Hg₃Te₂I₂ (C2) / r²SCAN+rVV10 / density: 7.42 g/cc / formation energy with respect to competing phases: -50 meV/atom / cohesive energy: 1.74 eV/atom; vs measured: Hg3Te2I2 (monoclinic, C2/c): density 7.508 g/cm³ (calculated from X-ray cell)
CuYSi (P6₃/mmc) / r²SCAN+rVV10 / density: 5.42 g/cc / formation energy with respect to competing phases: -76 meV/atom / cohesive energy: 5.17 eV/atom / DOS at EF: 0.41 per eV per atom
NbAgCl₆ (R3̄) / r²SCAN+rVV10 / density: 3.59 g/cc / formation energy with respect to competing phases: -1 meV/atom / cohesive energy: 3.58 eV/atom
sodium bismuth sulfide (R3̄m) / r²SCAN+rVV10 / density: 5.23 g/cc / cohesive energy: 3.35 eV/atom
ZnP₂S₄ (Cc) / DFT (r2SCAN) / density: 2.66 g/cc / formation energy with respect to competing phases: 83 meV/atom / cohesive energy: 3.22 eV/atom
AgLi₄H₃ (R3̄m) / vdW-DF3-opt2 / density: 2.86 g/cc / formation energy with respect to competing phases: 36 meV/atom / DOS at EF: 0.10 per eV per atom
Hg₂P₂Se₆ (C2/m) / vdW-DF3-opt2 / density: 6.12 g/cc / formation energy with respect to competing phases: 18 meV/atom; vs measured: Hg2P2Se6 (monoclinic, C2/c): density 6.15 g/cm³ (calculated from X-ray cell)
Ni₂Co₃La (P6/mmm) / DFT (r2SCAN) / density: 8.39 g/cc / formation energy with respect to competing phases: 101 meV/atom / cohesive energy: 4.61 eV/atom / DOS at EF: 0.90 per eV per atom
InPdTh (P6̄2m) / DFT (r2SCAN) / density: 10.76 g/cc / formation energy with respect to competing phases: -53 meV/atom / cohesive energy: 4.96 eV/atom / DOS at EF: 0.48 per eV per atom
B₂N (I4̄m2) / DFT (r2SCAN) / density: 2.71 g/cc / formation energy with respect to competing phases: 714 meV/atom / cohesive energy: 5.93 eV/atom / DOS at EF: 0.14 per eV per atom
kyawthuite (bismuth antimonate) / r²SCAN+D4 / density: 8.43 g/cc / formation energy with respect to competing phases: -78 meV/atom
CuBO₂ (I4̄2d) / DFT (r2SCAN) / density: 5.51 g/cc / formation energy with respect to competing phases: 232 meV/atom / cohesive energy: 5.54 eV/atom